First-principles data

Q: What does PBE+D3(BJ) give for a 2D sheet of BiSbTe3 (P2/m) (layer count 2) (remark: doubtful: differences from other cells or methods may come from unequal k-meshes, smearings or other settings)?
A: The cleaving energy is 0.45 J/m^2.